La2Pd3Zn4In in P-4m2 by r²SCAN → unscreened Drude plasma energy 4.43 eV, minimum unscreened plasma energy over polarizations 3.12 eV, energy of the lowest plasmon mode 12.08 eV, LSPR quality factor −ε′/ε″ (λ = 633 nm) 0.63, solar absorptance at zero transmittance 33 %, luminous transmittance of a 10 nm thick film 34 %
La₃PdC in C2/m by r²SCAN → unscreened Drude plasma energy 1.96 eV, minimum unscreened plasma energy over polarizations 1.79 eV, energy of the lowest plasmon mode 11.17 eV, solar absorptance at zero transmittance 48 %, luminous transmittance of a 10 nm thick film 29 %, energy width ΔE of the hyperbolic window 0.00 eV
Hf5Rh3 in P4/mmm by r²SCAN → unscreened Drude plasma energy 4.12 eV, minimum unscreened plasma energy over polarizations 2.78 eV, energy of the lowest plasmon mode 12.98 eV, solar absorptance at zero transmittance 42 %, luminous transmittance of a 10 nm thick film 25 %, energy width ΔE of the hyperbolic window 0.00 eV
NbWSi in Pnma by r²SCAN → unscreened Drude plasma energy 4.08 eV, minimum unscreened plasma energy over polarizations 3.54 eV, energy of the lowest plasmon mode 21.73 eV, solar absorptance at zero transmittance 40 %, luminous transmittance of a 10 nm thick film 20 %, energy width ΔE of the hyperbolic window 0.00 eV